Calculated properties

Within PBEsol ΔSCF on r2SCAN+rVV10 geometries, an N atom (bonded to 2 C and Si, and to Si of the surface; one of 2 alike) of intact adsorbed SiMe2(NMe2)2 on pristine β-Si<sub>3</sub>N<sub>4</sub>(0001) (adsorbed at an areal density of 0.67/nm²) (remark: its lab check passed, but had no case like this; the surface is metastable, as it has a lower form; at best metastable, as a reacted form is lower) is found to have a core-level N 1s binding energy (from the vacuum level of the adsorbate-free surface, calibrated to one measured line) of 405.87 eV and a core-level N 1s binding-energy shift (relative to the substrate's own line) of 3.06 eV.

A surface N atom (bonded to 3 Ti, and to Al of the adsorbate; level with the adsorbate-free surface's top heavy atom) beside the adsorbed product of the step N-H* + AlMe3 → N-AlMe2* + CH4 on TiN(111) slab capped by a complete layer of NH in place of the next N plane (adsorbed at an areal density of 1.08/nm²) was studied in r2SCAN ΔSCF on r2SCAN+rVV10 geometries (remark: its lab check passed, but had no case like this; an idealized termination; the product may have lower forms), where its core-level N 1s binding energy (from the Fermi level, calibrated to one measured line) equals 395.92 eV, its core-level N 1s binding-energy shift (relative to the substrate's own line) equals -1.30 eV, its initial-state part of the N 1s shift (relative to the substrate's own line) equals -1.40 eV and its final-state (screening) part of the N 1s shift (relative to the substrate's own line) equals 0.10 eV.

An N atom (in C12H33HfN4; bonded to 2 C and Hf; one of 3 alike) of reacted Hf(NEtMe)4 (turned into C12H33HfN4 (with H from the slab, on O)) on amorphous HfO2 with 6.7 OH per nm² (coverage 0.42 per nm²) was studied in HSE06 ΔSCF on r2SCAN+rVV10 geometries (remark: its lab check passed, but had no case like this; one small patch, and a learned potential made the glass; other products may be lower), where its core-level N 1s binding energy (from the vacuum level of the adsorbate-free surface, calibrated to one measured line) equals 401.58 eV.